Ac3Au2Si2 (Immm) (compare: mixture) was studied in LDA, where its calculated LDA band gap equals 0.00 eV.

CaBeO2 (I-42d) (compare: mixture) was studied in LDA, where its calculated LDA band gap equals 4.80 eV.

Within LDA, YZr3N5 (Cm) (compare: mixture) is found to have a calculated LDA band gap of 0.91 eV.

LaCO (No. 12) (compare: mixture) was studied in LDA, where its calculated LDA band gap equals 2.90 eV.

Within LDA, CoTaTe2 (No. 14) (compare: structure) is found to have a calculated LDA band gap of 0.00 eV.